Computed values

Crystal, Symmetry, Case, Functional, Remark, Result
ordered Ga0.75Al0.25P, "I-42m, no. 121", P_Al defect, r2SCAN with HSE06 band edges, -, photoluminescence linewidth at 300 K for recombination of a conduction-band electron with the defect in charge state +2 0.30 eV
Au2F8Mg, "P2_1/c, no. 14", Li_Mg defect, r2SCAN with HSE06 band edges, further charges may be stable, photoluminescence linewidth at 300 K for recombination of a conduction-band electron with the defect in charge state 0 0.54 eV
O8Sr6Ti, "Fm-3m, no. 225", Ti_Sr defect, r2SCAN with HSE06 band edges, further charges may be stable, emission FWHM at 300 K for hole capture in charge state +1 0.70 eV
Li2Mg2NO9P3, "P2_13, no. 198", "v_O defect, 12b position, fractional coordinates 0.01, 0.89, 0.21", r2SCAN with HSE06 band edges, further charges may be stable, photoluminescence linewidth at 300 K for recombination of a conduction-band electron with the defect in charge state +2 1.07 eV
2H-MoS2, P63/mmc, Ba on Mo's site, r2SCAN+rVV10 with HSE06 band edges, further charges may be stable, photoluminescence linewidth at 300 K for recombination of a conduction-band electron with the defect in charge state 0 0.18 eV
lithium orthogermanate, "Cmcm, no. 63", Al_Ge defect, r2SCAN with HSE06 band edges, further charges may be stable, photoluminescence linewidth at 300 K for recombination of a conduction-band electron with the defect in charge state 0 0.75 eV
Ca3(BO3)2, R-3c, N on O's site, r2SCAN with HSE06 band edges, -, photoluminescence linewidth at 300 K for recombination of a conduction-band electron with the defect in charge state 0 0.76 eV
Ca4GeN4, "P2_1/c, no. 14", Al_Ge defect, r2SCAN with HSE06 band edges, -, photoluminescence linewidth at 300 K for recombination of a conduction-band electron with the defect in charge state 0 0.50 eV